First-principles data

r2SCAN+rVV10 run on PtAsF (P3m1), sheet, 2L (remark: doubtful) finished: ionization potential (IP) = 4.58 eV
HSE06 run on tetradymite-type Sb2SeTe2, sheet, 3L finished: ionization potential (IP) = 4.76 eV
PBEsol run on PtNiSi2 (Pmc21), (010) surface, 11.7 Å film finished: D(E) averaged from about 0.2 eV below to about 0.2 eV above EF = 0.506 states/eV per atom
r2SCAN run on cubic aluminium phosphide, (110) slab, 7.7-Å-thick slab finished: surface energy per unit area = 1.03 J/m²
PBEsol run on ordered Ta0.5Nb0.5Cr2C3 (Pmmm) finished: Cr–neighbour distance averaged over the 6 closest atoms = 2.083 angstrom
rVV10 run on WSeTe (P6_3mc), sheet, 2L finished: cleaving energy = 0.52 J/m²
Stillinger-Weber (force field) run on Zn8Se2Te3S3 (Pm) finished: transverse wave speed cT in a polycrystalline solid = 2.601 km/s, Debye temperature from elastic wave velocities = 301.1 K
PBEsol run on Cd3Se2Te (P3m1), (11-20) slab, 8.8-Å-thick slab finished: calculated band gap Eg = 1.29 eV